DFT results

[DFT (PBEsol)] Mg2ZnSnSe4 (space group I-42m): density = 4.145 g/cm3, average nearest-neighbour interatomic distance = 2.537 Å, a = 6.187 Å, lattice parameter c = 11.48 Å, average distance from Zn to its 4 nearest neighbors = 2.448 Å, average distance from Mg to its 4 nearest neighbors = 2.588 Å
[SCAN+rVV10] TaRu3B (space group Pm-3m): electronic density of states near the Fermi level (within about 0.4 eV) = 0.275 states/eV per atom
[MS-PBEl] L12 VCo3, point defect Pd_V, sublattice concentration 1/8: electronic density of states near the Fermi level (within about 0.4 eV) = 0.927 states/eV per atom
[DFT (PBEsol)] Mg2Ga (space group R32), (10-10) slab, 6.2 Å thick layer: E_surf = 0.76 J/m^2
[DFT (PBEsol)] Ti4ZnGeC2 (space group P-6m2): formation energy = -0.76 eV/atom
[SOGGA] CaTaNO2 (space group I4/mcm): hole effective mass (harmonic mean over directions) = 0.393 mₑ
[HSE06 hybrid DFT] Ba4Zn2Si4SO13 (space group P1): theoretical widest band gap in the vicinity of the Fermi level = 5.201 eV, theoretical energy of the lowest unoccupied state relative to the highest occupied state = 5.201 eV
[SOGGA11] Al2SnBr6 (space group R3) (remark: doubtful: it includes the strain energy of another functional's geometry): formation energy = -0.87 eV/atom
[r2SCAN+D3(BJ)] HfTi2GeO8 (space group Pmm2), point defect F_O (site 6 of 8), sublattice concentration 1/32: substitution energy E_sub = -0.31 eV
[DFT (PBEsol)] RhPt4Al5 (space group P4/m), (110) slab, 4.8 Å thick layer: workfunction = 4.64 eV
[HISS+SOC] RhNbO4, film with its surfaces parallel to the (001) planes, ≈13-Å-thick layer, indices in the ordered crystal's lattice basis: theoretical lowest direct bandgap = 3.069 eV
[HSE06 hybrid DFT] Rb2PdH4 (space group P42/mnm), point defect Au_Pd, sublattice concentration 1/8: a = 5.937 Å, lattice parameter c = 8.685 Å, average distance from the dopant site to its 4 nearest neighbors = 1.629 Å, lattice volume change on a per-atom basis = 1.675 %
[PET-OMAD-S (machine-learned potential)] RhPdGa (space group I4mm), (100) slab, 11.6 Å thick layer: E_surf = 2.01 J/m^2
[HSE06 hybrid DFT] Fe2Al3Si (space group Fd-3m), point defect Ge_Al, sublattice concentration 1/12: electronic density of states near the Fermi level (within about 0.4 eV) = 0.282 states/eV per atom
[HSE06 hybrid DFT] NbW2Mo (space group Fm-3m), (110) slab, 6.7 Å thick layer (remark: doubtful: it includes the strain energy of another functional's geometry): E_surf = 3.50 J/m^2
[rVV10] Ta2NbMoSe8 (space group Imm2), neutral point defect V_Ta, vs. pure elements, 24 atoms/cell: formation energy = 3.34 eV